[PBEsol] SnSi3C4 [P3m1]: V/N = 12 A^3/atom